DFT results

DFT (r2SCAN) gives Br on the O site in cubic ReO3 (site fraction 1/24) (remark: doubtful) an energy of substitution of 3.9 eV.

GAM gives NbFeSe2 [P2_1/c] a total magnetic moment per atom of 0.5 μB per atom.

hybrid DFT (HSE06) gives RuPt7Al8 [Pm-3m] (remark: doubtful: it includes the strain energy of another functional's geometry) a mixing energy relative to RuAl and PtAl in the Pm-3m structure of -25.49 meV per atom.

PET-OMAD-S (machine-learned potential) predicts that La6Au3Cd2Cu10Sn9 [P2] (far pair) has a pair association energy (negative favors association) of 0.134 eV.